Calculated properties

Within DFT-PBEsol, PbAuF₅ (space group P1̄) (remark: without LO-TO splitting) is found to have a highest zone-center phonon of 550 cm-1.
Cs₂LiTiCl₆ (space group P3̄m1) was studied in DFT-PBEsol (remark: without LO-TO splitting), where its highest zone-center phonon equals 384 cm-1.
Within PET-OMAD-S (machine-learned potential), Sc₄SnTe₄ (space group C2/m) (remark: without LO-TO splitting) is found to have a highest zone-center phonon of 237 cm-1.
Within PET-OMAD-S (machine-learned potential), Ba₄BiI₅ (space group Immm) (remark: without LO-TO splitting) is found to have a highest zone-center phonon of 111 cm-1.
Ta₃Ni₄ (space group I4/mmm) was studied in EAM (force field) (remark: doubtful: it relaxed to a cell whose proportions differ from the given one's by over 8%; without LO-TO splitting), where its highest zone-center phonon equals 246 cm-1.
Within DFT (LDA), CsLiHgTe₂ (space group I4̄m2) (remark: without LO-TO splitting) is found to have a highest zone-center phonon of 276 cm-1.
Within PET-OMAD-S+D3(BJ) (machine-learned potential), C₂₂F₁₄ (space group C2/m) (4 GPa) (remark: without LO-TO splitting) is found to have a highest zone-center phonon of 2271 cm-1.
PtPdTe₃Se (space group P3m1) was studied in DFT (r2SCAN) (remark: without LO-TO splitting), where its highest zone-center phonon equals 194 cm-1.
hexagonal close-packed Ru (biaxially strained by -0.8% in the (0001) plane) was studied in CHGNet 0.3.0 (machine-learned potential) (remark: without LO-TO splitting), where its highest zone-center phonon equals 102 cm-1.
Within rVV10, OsO₂F₄ (space group P6₁) (biaxially strained by +0.5% in the (0001) plane) (remark: without LO-TO splitting) is found to have a highest zone-center phonon of 958 cm-1.
Within MACE-MPA-0 (machine-learned potential), Sr₂ZrRuO₆ (space group Fm3̄m) (remark: without LO-TO splitting) is found to have a highest zone-center phonon of 764 cm-1.
Ni₂CuSn (space group Fm3̄m) was studied in SevenNet-0 (machine-learned potential) (remark: without LO-TO splitting), where its highest zone-center phonon equals 184 cm-1.